Simulation summary

formula; space group; case; theory; remark; result
monoclinic HfO2; P21/c; Sn on Hf's site next to Ta on Hf's site, charge 0, spin 1/2, about C1 symmetry, nucleus: O with 2 Hf at 2.03 to 2.10 Å and 1 Sn at 2.05 Å, 2.05 Å from the atom with the most spin; r²SCAN on HSE06 geometries; "this charge is never the stable one; in a test radical the isotropic part was over 25% off the all-electron value"; "¹⁷O hyperfine coupling (Axx + Ayy + Azz)/3 -58.7 MHz; axial component of the ¹⁷O hyperfine tensor, (A∥ − A_iso)/2 -8.56 MHz"
monoclinic ZrO2; P21/c; H at an interstitial site next to an Al atom occupying a Zr lattice site (H_i–Al_Zr), charge +1, spin 1/2, about C1 symmetry, nucleus: O with 3 Zr at 2.14 to 2.23 Å, with the most spin; HSE06; a lower, rearranged state exists; "¹⁷O hyperfine coupling (Axx + Ayy + Azz)/3 -51.9 MHz; axial component of the ¹⁷O hyperfine tensor, (A∥ − A_iso)/2 -118 MHz; ¹⁷O quadrupolar coupling constant CQ -12.6 MHz; quadrupolar asymmetry parameter ηQ 0.03; atomic spin population (Voronoi partitioning) 0.770 electrons; spin-up minus spin-down s occupation in the atom's PAW sphere 0.012 electrons"
monoclinic Ga2O3; -; Fe atom occupying a Ga lattice site next to a Ca atom occupying a Ga lattice site (FeGa–CaGa), charge +1, spin 3/2, on the Ga site with 6 O at a mean 2.00 Å and the Ga site with 6 O at a mean 2.00 Å, about C1 symmetry, nucleus: O with 1 Fe at 1.91 Å, 2 Ga at 1.91 to 2.08 Å and 1 Ca at 2.35 Å, 1.91 Å from the atom with the most spin; PBEsol on HSE06 geometries; the ground state is unsure; "¹⁷O hyperfine coupling (Axx + Ayy + Azz)/3 -2.37 MHz; axial component of the ¹⁷O hyperfine tensor, (A∥ − A_iso)/2 3.53 MHz; ¹⁷O quadrupolar coupling constant CQ -5.16 MHz; atomic spin population (Voronoi partitioning) 0.074 electrons"
sapphire (Al2O3); -; Cu at an interstitial site next to a Ga atom occupying an Al lattice site (Cu_i–Ga_Al), charge +3, spin 1, about C1 symmetry, nucleus: O with 1 Cu at 1.92 Å and 4 Al at 1.92 to 2.12 Å, 1.92 Å from the atom with the most spin; r²SCAN on HSE06 geometries; in a test radical the isotropic part was over 25% off the all-electron value; "¹⁷O hyperfine coupling (Axx + Ayy + Azz)/3 -21.8 MHz; axial component of the ¹⁷O hyperfine tensor, (A∥ − A_iso)/2 -15.0 MHz"
HfZrO4; Pc; O vacancy defect next to a Sr atom occupying a Hf lattice site (VO–SrHf), polar orthorhombic phase, Hf and Zr in alternate (001) planes, charge +1, spin 1/2, on the O site with 2 Hf and 1 Zr at a mean 2.11 Å, about C1 symmetry, nucleus: O with 2 Hf at 2.11 to 2.18 Å, 1 O at 2.20 Å and 1 Zr at 2.21 Å, 2.2 Å from the atom with the most spin; DD-PBE0 on HSE06 geometries; this charge is never the stable one; "¹⁷O hyperfine coupling (Axx + Ayy + Azz)/3 -58.3 MHz; axial component of the ¹⁷O hyperfine tensor, (A∥ − A_iso)/2 -76.5 MHz; ¹⁷O quadrupolar coupling constant CQ -7.30 MHz; atomic spin population (Voronoi partitioning) 0.478 electrons"